Computed values

## TiZrSr2O6 (I4/m)
PBE results
E − E(Amm2): -18.09 meV per atom